Computed values

Formula & Space group & Case & Method & Energy of formation [eV/atom] \\
\hline
Mn2CoZn & P4/mmm & - & r2SCAN meta-GGA & -0.13 \\
V3Sb2 & P21/m & no spin & r²SCAN+rVV10 & -0.15 \\
Mg2SnMoSe6 & P-1 & - & r²SCAN+rVV10 & -0.88 \\
SnBiGeO5 & No. 1 & - & r²SCAN+rVV10 & -1.68 \\
Ti4Cd2N3 & No. 164 & - & r2SCAN meta-GGA & -1.36 \\
Mo2FeO4 & No. 46 & - & r2SCAN meta-GGA & -1.67 \\
InTaO & Pmma & - & r2SCAN meta-GGA & -1.41 \\
CdAl3Sb5 & P2221 & - & r²SCAN+rVV10 & -0.11 \\
Sn5CoLi2 & No. 24 & - & r2SCAN meta-GGA & -0.01 \\
Mo2SnBa2N4 & No. 63 & - & r2SCAN meta-GGA & -0.67 \\
Zn3Mg5CaP6 & No. 157 & - & r2SCAN meta-GGA & -0.75 \\
Bi2ZrSnS6 & Pmn21 & no spin & r²SCAN+rVV10 & -0.85 \\
GaIn3Rh2Co6Ti4 & No. 166 & - & r2SCAN meta-GGA & -0.43 \\
BaS3O9 & No. 13 & - & HSE06 hybrid DFT & -1.65 \\
InV3 & No. 63 & - & r2SCAN meta-GGA & 0.01 \\
K2CuMn2S4H & No. 8 & - & r2SCAN meta-GGA & -0.99 \\
TiYO3 & No. 2 & - & r²SCAN+U & -3.49 \\
Ti5Ba2LiO13 & No. 8 & - & r²SCAN+U & -3.15 \\
InSbSe3 & No. 160 & no spin & r²SCAN+rVV10 & -0.43 \\
PtNiZnO4 & No. 74 & - & r²SCAN+U & -1.20 \\
Cu5Co3 & No. 129 & - & r2SCAN meta-GGA & 0.02 \\
WAsO4 & No. 33 & - & r²SCAN+rVV10 & -1.78 \\
Mn7W3Nb3 & No. 160 & - & r2SCAN meta-GGA & 0.02 \\
Y2CoS2O14Te2 & No. 2 & - & r²SCAN+U & -2.14 \\